LAK ΔSCF on r2SCAN geometries run on non-crystalline In–Ga–Zn oxide with [In]:[Ga]:[Zn] = 3:2:1, O atom (neighbours Ga at 1.83 Å (which has 4 O), Ga at 1.85 Å (4 O), Ga at 1.95 Å (5 O); 2.42 Å from the defect) at an O vacancy holding one H (charge +1; as H on metal; the missing O was bonded to 2 In and 2 Ga; nearest metals In at 2.0 Å, Ga at 2.3 Å, In at 2.3 Å, Ga at 2.4 Å and In at 2.9 Å) (remark: not checked against measurements; a learned potential made the glass; without the cell's charged background, about 0.2 eV higher per unit of positive charge) finished: O 1s BE shift vs. mean O BE of the defect-free film = 1.18 eV
rev-vdW-DF2 run on *CNH2 → *CNH + *H on NbSi2(10-12) (Si-terminated) (remark: this method missed its lab check; the surface itself rearranges) finished: ETS − EIS, with the adsorbed reactant as initial state = 1.02 eV
ωB97X-D3(BJ) run on gaseous WF3(OH)⁻, doublet, anion of: trifluoro(hydroxo)tungsten finished: θ_max(F–W–O) = 176 degrees
ωB97M-V/C-PCM//B3LYP-D4 run on H3PO4-assisted hydrolysis of the Si–Si bond in the silicon cluster model SiH(SiH3)(OH)-SiH3 in aqueous solution, with 3 extra explicit water molecules and 1 M etchant, via a direct route with no adduct, other than the lowest route identified (remark: this method missed its lab check) finished: overall free-energy barrier ΔG‡ (25 °C, largest climb from the reactants or any earlier minimum) = 119.9 kJ mol⁻¹
HSE06+rVV10 on r2SCAN+rVV10 geometries run on single Nb atom on freestanding monolayer h-BN with one B vacancy (remark: not checked against measurements; assumes that the spin changes freely; leaving the opening costs more) finished: permeation barrier across the sheet, referenced to the landing site = 1.50 eV
B2GP-PLYP-D3(BJ)//ωB97X-D3(BJ) run on gas-phase dissociation tBu → CMe2 + CH3, parent molecule: tert-butyl radical (remark: not checked against measurements; a ground state's spin is unsure) finished: D_0 = 4.03 eV
DFT-PBEsol run on Si substituting for W at the tetragonal WSi2(110)/Ti-terminated TiN(111) coincidence interface, 4:9 surface-cell coincidence at 0.2° rotation, TiN strained by 1.2% and 0.4%, one antisite atom per 0.71 nm² (remark: the same calculation in r2SCAN missed its lab check; an idealized interface, with no sites tried inside the TiN; the conductor would break within itself first) finished: Rice–Wang ΔW per antisite atom segregated to the WSi2 fracture surface (negative if embrittling) = -0.72 eV
HSE06 on r2SCAN geometries run on amorphous In-Ga-Zn oxide (In:Ga:Zn = 1:1:2), O atom (bonded to 1 In and 2 Ga; 3.05 Å from the defect) at an O vacancy holding one H (charge +1; as H on metal; the missing O was bonded to 1 In, 1 Ga and 2 Zn; nearest metals In at 2.0 Å, Zn at 2.3 Å, Zn at 2.4 Å, Ga at 2.7 Å and Zn at 3.5 Å) (remark: such values missed their lab check; a learned potential made the glass; includes a lasting rearrangement of the glass) finished: NQCC C_Q for ¹⁷O = 6.00 MHz
r2SCAN+rVV10 run on rocksalt-structured GaN with substitutional Lu at a cation fraction of 41.7%, zero stress, one Ga28Lu20N48 special quasirandom structure (SQS) (remark: the same calculation in HSE06 missed its lab check) finished: calculated band-gap energy (counting any defect levels) = 1.7 eV
transition-state theory on r2SCAN+rVV10 run on isolated Cu adatom on single-layer MoSe2 (remark: this method missed its lab check on barriers) finished: jump rate per path along the easiest diffusion direction at 25 °C = 1.5e+07 s⁻¹, jump rate per path along the easiest diffusion direction at 100 °C = 1.9e+08 s⁻¹, jump rate per path along the easiest diffusion direction at 250 °C = 3.6e+09 s⁻¹, jump rate per path along the easiest diffusion direction at 400 °C = 1.8e+10 s⁻¹
transition-state theory on optB88-vdW//r2SCAN+rVV10 run on methylated a-SiO2 representing SiOCH, with surface densities of 2.8 nm⁻² for Si-CH3 and 1.4 nm⁻² for OH, reaction [C4H12NSi]* + Ru(acac)2(CO)2 → [C4H12NSi]Ru(acac)2(CO)* + CO (Ru(acac)2(CO)2 = bis(acetylacetonato)dicarbonylruthenium) at a full inhibitor layer of bis(dimethylamino)dimethylsilane (bound by SiMe2(NMe2)2 + H* → SiC4H12N* + C2H7N; 0.7 per nm²), 10 Pa gas pressure, 1.45 nm² cell (remark: not checked against measurements; one patch of a glass that a learned potential made; the slab may have a lower form; with estimated vibrations) finished: common logarithm of the net per-site reaction rate in s⁻¹ at 150 °C, competition from other reactions ignored = -17.0, common logarithm of the net per-site reaction rate in s⁻¹ at 250 °C, competition from other reactions ignored = -14.4, common logarithm of the net per-site reaction rate in s⁻¹ at 350 °C, competition from other reactions ignored = -12.6
r2SCAN+rVV10 run on TiCl4 on AlN(10-10) capped by one F per surface Al and one H per surface N, undissociated, 1.08 molecules/nm² (remark: not checked against measurements) finished: adsorption energy, defined as E(adsorbate/surface) − E(surface) − E(free adsorbate) = -0.87 eV
optB88-vdW//r2SCAN+rVV10 run on O-terminated TiN(111) with 1 ML O on the sites of the next N layer and H on 1/3 of the O atoms, reaction O-H* + MoCl5 → O-MoCl4* + HCl, 0.93 nm² supercell (remark: not checked against measurements) finished: reaction energy to the adsorbed products, relative to the separated reactants = -1.06 eV, overall reaction energy, separated reactants to separated products = -0.94 eV, product desorption energy = 0.13 eV
LAK + Landauer transport run on Σ17 (223)[1-10] symmetric tilt grain boundary in rock-salt TaC (remark: the same calculation in r2SCAN missed its lab check on pure metals' clean boundaries) finished: specific resistance = 1.26 fΩ m², mean electron reflectance = 58.8 %, Landauer conductance per unit area = 0.4682 ×10¹⁵ S/m²
DFT-HSE06 run on Si3N4 on GaN(1-100), Si atom (bonded to 4 N at 1.70 to 1.79 Å; 0.9 Å into the amorphous Si3N4 from the interface) in a stack (remark: one small model of the interface) finished: silicon partial atomic charge (IAO scheme, ground state) = 1.45 e
RPBE run on B2 RuAl in Pm-3m, Zr on Al's site (remark: not checked against measurements) finished: diagonal component of the isotropic elastic dipole tensor, P11 = P22 = P33 (positive for lattice expansion) = 10.4 eV